First-principles data

In3Ga2P3As2 (Imm2), neutral Ga_P defect (site 2 of 3), 30 atoms per supercell, pure elements as reference by PET-OMat-S (machine-learned potential) => defect formation energy 1.92 eV